Crystal, Symmetry, Case, experimental value, Theory, Remark, Result
TiSi, P6_3/mmc, -, -, DFT (PBE), doubtful, density of states within about 0.2 eV of the Fermi level 0.499 states/eV per atom
zinc-blende ZnSe(110) surface, F-43m, 10.0 Å film, "surface energy = 0.6 J/m² ((110) face, fracture energy, fracture experiments)", DFT (PBEsol), -, surface energy 0.42 J/m²
K2CuAs(010) surface, Cmcm, 19.1 Å film, -, PBE+D3, doubtful: it includes the strain energy of another functional's geometry, surface energy 0.89 J/m²
ordered LaAl0.5Ga0.5O3, R-3, -, -, r2SCAN meta-GGA, doubtful, hole mass (harmonic mean over directions) 1.633 m_e
ordered In0.5Al0.5N(11-20) surface, P3m1, 9.9 Å film, "In0.5Al0.5N (alloy, wurtzite, P63mc): optical gap = 2.56 eV (film, sputtered on sapphire, degenerate n-type 10^20-10^21 cm-3, Burstein-Moss shifted)", DFT (PBEsol), -, calculated band gap 1.04 eV
Sc2AlIn2GaN6, C2, -, -, DFT-LDA, -, energy of formation -1.02 eV per atom
Ag3Cd, P63/mmc, "(0001) surface, 7.2 Å film", -, SevenNet-0 (machine-learned potential), -, surface energy 0.65 J/m²
TaSiAs(100) surface, P4/nmm, 3.5 Å film, -, DFT-LDA, -, density of states within about 0.2 eV of the Fermi level 0.557 states/eV per atom
Ru3Ag, P4/mmm, -, -, DFT (PBEsol), doubtful, mean Fermi velocity 3.718 10⁵ m/s
Ir3CoCu2Al6, Amm2, -, -, r2SCAN meta-GGA, -, density of states within about 0.4 eV of the Fermi level 0.329 states/eV per atom
Sb2S3, C2/m, "neutral Sb vacancy defect (5-fold site), 30-atom cell", -, PBE+D3(BJ), doubtful, net spin moment of the cell 0.335 μB; largest spin moment on one atom 0.027 μB
Fe2SiP(010) surface, Pmc2_1, 17.7 Å film, -, DFT (PBE), doubtful, density of states within about 0.2 eV of the Fermi level 0.984 states/eV per atom